Calculated properties

| Compound | System | Method | Remark | Standard Gibbs free energy change at 25 °C [kJ/mol] |
|---|---|---|---|---|
| aqueous conversion of [Hf(C6H4O2)(OH)3(H2O)]⁻ (distorted octahedral, singlet, ligand bound by 2 phenolic O) to [Hf(C6H4O2)(OH)3(H2O)2]⁻ (pentagonal bipyramidal, singlet, ligand bound by 2 phenolic O) | balanced by liquid water; ligand, in any protonation state: catecholate | PBE0-D3(BJ)/SMD//B3LYP-D4 with no outer waters | not checked against measurements | 27.6 |